DFT results

At the r²SCAN level, Li₄Be₃(PO₄)₃Br sodalite shows a peak center of the strongest Raman line of 1008 cm-1, an area percentage of the strongest Raman peak of 49, a scattering efficiency per unit path length and solid angle of the strongest Raman peak of 31 ×10⁻⁹ per cm per sr, a total Raman scattering efficiency S of 63 ×10⁻⁹ per cm per sr and an average high-frequency dielectric constant ε∞ of 2.47.
At the r²SCAN level, NaZnSiO3(OH) (P212121) shows a peak center of the strongest Raman line of 2815 cm-1, an area percentage of the strongest Raman peak of 34, a scattering efficiency per unit path length and solid angle of the strongest Raman peak of 53 ×10⁻⁹ per cm per sr, a total Raman scattering efficiency S of 160 ×10⁻⁹ per cm per sr and an average high-frequency dielectric constant ε∞ of 2.61.
According to r²SCAN, MgBeSe2 (Cm) has a peak center of the strongest Raman line of 180 cm-1, an area percentage of the strongest Raman peak of 34, a scattering efficiency per unit path length and solid angle of the strongest Raman peak of 86 ×10⁻⁹ per cm per sr, a total Raman scattering efficiency S of 250 ×10⁻⁹ per cm per sr and an average high-frequency dielectric constant ε∞ of 4.94.
According to r2SCAN+rVV10 and r2SCAN, InTe (P-6m2) has a peak center of the strongest Raman line of 91 cm-1, an area percentage of the strongest Raman peak of 94, a scattering efficiency per unit path length and solid angle of the strongest Raman peak of 22000 ×10⁻⁹ per cm per sr, a total Raman scattering efficiency S of 24000 ×10⁻⁹ per cm per sr and an average high-frequency dielectric constant ε∞ of 8.55.